Computed values

r²SCAN gives the neutral Cu vacancy in Ti$_5$CuAl$_4$ (P4/mmm) (cell size N$_{atoms}$ = 40) a mean density of states in a window of roughly ±0.4 eV centred on E$_F$ of 0.853 states/eV per atom.
GGA-PBEsol predicts that cadmium selenide (C2) has a mean density of states in a window of roughly ±0.4 eV centred on E$_F$ of 0.046 states/eV per atom.